Simulation summary

Formula  Case  Method  Remark  Hirshfeld charge on the Ru in the product [e]
gas-phase oxidative addition of PH₃ to Ru(tmm)(CO)₂ to give RuH(PH₂)(tmm)(CO)₂  tmm: trimethylenemethane  ωB97X-D3(BJ)  a species has a lower, rearranged form; a species is a high-lying triplet, not what would really form  0.22